Calculated properties

Crystal  Space group  System  Functional  Energy of substitution [eV]
In₅Ga₂P₅As₂  Cm, monoclinic  Sn_{Ga} (next to 4 P), site fraction 1/6  PET-MAD-S 1.6+D3(BJ) (machine-learned potential)  0.82